First-principles data

| Crystal | Space group | Method | Result |
|---|---|---|---|
| strontium gallium nitride Sr6GaN5 | P63/mcm | r²SCAN | compression modulus 67 GPa |
| rubidium gold bromide RbAuBr6 | P-1 | r²SCAN+rVV10 | EFG tensor eigenvalue Vzz for Rb 2.66 ×10²¹ V/m²; EFG asymmetry parameter η at the Rb site 0.50; absolute value of the nuclear quadrupole coupling constant of rubidium 8.57 MHz; highest-frequency Rb NQR line 4.46 MHz |
| calcium aluminum germanide CaAlGe | P-6m2 | r²SCAN | ρλ figure of merit along the worst transport axis 25.3 ×10⁻¹⁶ Ω m² |
| rubidium thallium cadmium bromide Rb2Tl2CdBr6 | C2/m | r²SCAN+rVV10 | average Bader volume of Rb 28.6 Å3; average Bader volume of Tl 33.8 Å3; average Bader volume of Cd 17.4 Å3; average Bader volume of Br 40.0 Å3 |